DFT results

## Al/Ir-terminated IrAl(110) with adsorbed SiC
rev-vdW-DF2 results
shortest C-Ir distance (adsorbate C, surface Ir): 1.95 angstrom
shortest C-Al distance (adsorbate C, surface Al): 2.12 angstrom
shortest Si-Ir distance (adsorbate Si, surface Ir): 2.47 angstrom
shortest Si-Al distance (adsorbate Si, surface Al): 2.74 angstrom
d_C–Si of the adsorbed species: 1.80 angstrom

## amorphous oxide with a metal composition of In:Ga:Zn = 1:1:4, O atom (bonded to 4 Zn; 2.82 Å from the defect) at an O vacancy holding one H (charge -1; as H on metal; the missing O was bonded to 4 Zn; nearest metals Zn at 1.1 Å, Zn at 1.6 Å, Zn at 2.2 Å, Zn at 3.2 Å and Zn at 3.3 Å)
r²SCAN results
remark: not checked against measurements; a learned potential made the glass; metals trap two of the electrons, and in HSE06 such forms are almost never as stable as charge +1; includes a lasting rearrangement of the glass; without the cell's charged background, about 0.2 eV higher per unit of positive charge; with the core hole its sign may differ
initial-state chemical shift of the O 1s binding energy from its mean in the defect-free film: -0.24 eV
initial-state O 1s core-level binding energy shift relative to the same atom in the defect-free structure: -0.28 eV

## gas-phase reaction Si(CH3)3(N(CH3)2) + cyclo[OSiH2OSiH2] → Si(CH3)3(OSiH2OSiH2N(CH3)2), second reactant: a molecular model of a siloxane ring of two Si; surface modeled: silica
r2SCAN-D4//ωB97X-D3(BJ) results
remark: not checked against measurements
heat of reaction ΔH at 298 K: -163.1 kJ mol⁻¹

## gas-phase dissociative electron attachment e⁻ + AcOMe → CH3C(O)OCH2⁻ + H, parent molecule: methyl acetate
r2SCAN-D4//ωB97X-D3(BJ) results
remark: not checked against measurements
thermochemical threshold E_th(0 K): 3.59 eV

## zinc- and titanium-codoped wurtzite AlN, with 16.7% and 16.7% of cation sites occupied, respectively, (0001) film, ε_xx = ε_yy = 0%, single SQS cell (Al32Zn8Ti8N48)
r²SCAN results
remark: not checked against measurements
a lattice parameter: 3.168 angstrom
c: 5.039 angstrom

## (Ga, Ta) co-doped TiO2 in the α-PbO2 structure (2 Ga and 2 Ta on Ti sites per 8 f.u.), lowest-energy configuration found, zero stress
LDA results
remark: the same calculation in r2SCAN+rVV10 missed its lab check; these methods wrongly put other TiO2 phases below rutile; the α-PbO2-type cell's phonons weren't tested
energy relative to rutile: -60.5 meV per formula unit

## reaction NO* → N* + O* on Ni/Si-terminated NiSi(010) (axes b < a < c)
rev-vdW-DF2 results
remark: this method missed its lab check
forward activation barrier from the adsorbed reactant: 0.23 eV

## amorphous Al2O3 with 7.2 OH/nm², reaction O-H* + Ta(NMe2)5 → O-Ta(NMe2)4* + HNMe2 (Ta(NMe2)5 = pentakis(dimethylamido)tantalum), 1.11 nm² supercell
optB88-vdW//r2SCAN+rVV10 results
remark: not checked against measurements; one patch of a glass that a learned potential made; other bonds change too; the slab has a lower form
reaction energy to the adsorbed products, relative to the separated reactants: -2.43 eV
ΔE, separated reactants → separated products: -1.45 eV
ΔE_des (gaseous product): 0.97 eV